Simulation summary

formula & symmetry & case & theory & remark & result \\
\hline
FeMn$_{2}$N$_{3}$ & #63 & - & r²SCAN & - & maximum local magnetic moment 3.15 Bohr magnetons; magnetic polarization J 0.00 T; spin polarization ratio at the Fermi energy (absolute value) 0.00 %; energy gain of the FM state over the most stable alternative spin configuration -243.9 meV per magnetic atom \\
Bi$_{2}$BaS$_{4}$ & #62 & (111) slab & r²SCAN & - & surface energy per unit area 0.5 J/m2 \\
Co$_{48}$Si$_{23}$C & #6 & - & r²SCAN & - & magnetic moment per atom 0.5 Bohr magnetons per atom \\
TcW$_{7}$Ba$_{15}$TlO$_{40}$ & #8 & - & HSE & - & theoretical band gap including spin-orbit coupling 2.17 eV; ρ$_{calc}$ 7.22 g/cm³; energy relative to the most stable decomposition products 18 meV per atom \\
Ti$_{2}$MnO$_{6}$ & #60 & - & r2SCAN+U & - & theoretical E$_{g}$ (direct) 1.94 eV \\
Al$_{2}$GaScCa$_{4}$O$_{10}$ & #14 & - & GGA-PBEsol & - & magnetic moment per atom 0.0 Bohr magnetons per atom \\
CuSi$_{2}$N$_{3}$ & #36 & - & HSE & - & theoretical band gap E$_{g}$ 3.5 eV \\
barium pyroborate & #14 & - & r²SCAN & - & volume 16 Å³/atom \\
W$_{3}$Bi$_{17}$O$_{34}$ & #1 & - & r2SCAN+U & - & bulk modulus K 51 GPa \\
Ta$_{4}$Ra$_{3}$O$_{12}$ & #229 & - & r²SCAN & - & magnetic moment per atom 0.0 Bohr magnetons per atom \\
HfTa2Co2CuInSn2 & Imm2 & (021) surface, no spin & r²SCAN & may be polar & surface energy per unit area 2.2 J/m2 \\
LiAg2VO4 & I-42m & (110) surface & r²SCAN & - & surface energy per unit area 0.5 J/m2 \\